Within SevenNet-0+D3(BJ) (machine-learned potential), LuScAl2O6 in P21/c is found to have a bulk modulus B of 151 GPa.

Within PET-OMat-S (machine-learned potential), Ga5AlP3As3 in Pmm2 is found to have a bulk modulus B of 68 GPa.